Computed values

compound  symmetry  case  functional  result
(11-20) KScS<sub>2</sub> surface  R-3m, rhombohedral  film thickness 5.7 Å  HISS  calculated min. direct gap 3.124 eV
NaP  P212121  -  hybrid DFT (HSE06)  calculated min. direct gap 1.634 eV
(11-20) MgCd<sub>4</sub>Se<sub>2</sub>Te<sub>3</sub> surface  R3m, rhombohedral  film thickness 8.9 Å  HSE03  calculated min. direct gap 2.115 eV
(10-10) K<sub>2</sub>Pb<sub>2</sub>Ge<sub>2</sub>O<sub>7</sub> surface  P-3, trigonal  film thickness 10.0 Å  hybrid DFT (HSE06)  calculated min. direct gap 3.680 eV
(0 0 1) LaSbO<sub>4</sub> surface  I4<sub>1</sub>/a, tetragonal  film thickness 5.8 Å  optB88-vdW  calculated min. direct gap 3.022 eV
Ta<sub>2</sub>Cr<sub>2</sub>O<sub>11</sub>  R-3m, rhombohedral  sheet, 1 monolayer  HSE06+D3  calculated min. direct gap 3.261 eV; m<sub>h</sub>* (harmonic average over directions) 1.363 m_0
Hg2SeTe  P-4m2  (100) surface, 20.2 Å film  hybrid DFT (HSE06)  calculated min. direct gap 0.463 eV
(11-20) In<sub>4</sub>AlP<sub>4</sub>Sb surface  Cm, monoclinic  film thickness 6.3 Å  HLE17  calculated min. direct gap 1.062 eV
(11-20) Al<sub>2</sub>B<sub>2</sub>P<sub>3</sub>As surface  P3m1, trigonal  film thickness 7.0 Å  hybrid DFT (HSE06)  calculated min. direct gap 1.860 eV
(1 1 0) MgTl<sub>2</sub>Cl<sub>4</sub> surface  C2/m, monoclinic  film thickness 10.8 Å  HISS  calculated min. direct gap 5.056 eV
Pb<sub>4</sub>S<sub>3</sub>Se  P2<sub>1</sub>/m, monoclinic  -  HISS+SOC  calculated min. direct gap 0.432 eV
ZrSnS4  Pmc21  sheet, 1 layer  HISS  calculated min. direct gap 2.286 eV